First-principles data

Task: estimate the r2SCAN+rVV10 result for the etch step (*Ge)GeF3 + HF(g) → *GeH + GeF4(g) (HF breaking the last Ge-Ge back bond; once the site has reacted with 2 F2) on germanium (100) surface in the 2×1 reconstruction with one fluorine atom at each end of every dimer (simulation cell of 1.28 nm²).
Answer: Ge-F distance at the transition state (a bond that the reaction forms) 1.88 Å, Ge-H distance at the transition state (a bond that the reaction forms) 1.81 Å, scissile F–H bond length in the transition structure 1.21 Å, TS bond distance of the Ge–Ge bond cleaved in the reaction 2.89 Å and lower limit on the imaginary-mode frequency ν_i at the saddle point 940 cm^-1

Task: estimate the r2SCAN+rVV10 result for the etch step (*N)2GeF2 + HF(g) → (*N)GeF3···*NH (HF adding across the Ge-N back bond; once the site has reacted with 1 HF; Ge in place of the reacting Si atom; the site also has a dative bond to *NH2) on β-Si3N4(0001) with 6.0 NH2 and 6.0 NH per nm² (1.50 nm² cell).
Answer: interatomic Ge-F distance in the activated complex (bond made by the reaction) 2.43 Å, interatomic N-H distance in the activated complex (bond made by the reaction) 1.21 Å, r(F-H) at the TS, bond broken 1.24 Å and lower bound on the imaginary frequency of the first-order saddle point 431 cm^-1

Task: estimate the r2SCAN+rVV10 result for the etch step (*Si)2(*SiH)GeF + HF(g) → (*Si)(*SiH)GeF2 + *SiH (HF breaking the Ge-Si back bond; Ge in place of the reacting Si atom) on silicon (100)-(2×1) with a single hydrogen on each dimer atom (surface area of 1.18 nm² per cell).
Answer: interatomic Ge-F distance in the activated complex (bond made by the reaction) 2.02 Å, interatomic Si-H distance in the activated complex (bond made by the reaction) 1.84 Å, r(F-H) at the TS, bond broken 1.13 Å, r(Ge-Si) at the TS, bond broken 2.91 Å and lower bound on the imaginary frequency of the first-order saddle point 724 cm^-1

Q: What does r2SCAN+rVV10 give for the etch step (*Si)2(*SiH)GeH + HF(g) → (*Si)2GeHF + *SiH2 (HF breaking the Ge-Si dimer bond) on Si0.5Ge0.5(100)-(2×1), with one H on each dimer atom (starting geometry around one Ge atom: Ge-H bond of 1.54 Å, Ge-Si bonds of 2.40, 2.41 and 2.44 Å, in a cell of 1.22 nm²) (remark: one random arrangement of the alloy)?
A: The interatomic Ge-F distance in the activated complex (bond made by the reaction) is 2.24 Å, the interatomic Si-H distance in the activated complex (bond made by the reaction) is 2.02 Å, the r(F-H) at the TS, bond broken is 1.02 Å, the r(Ge-Si) at the TS, bond broken is 3.28 Å and the lower bound on the imaginary frequency of the first-order saddle point is 256 cm^-1.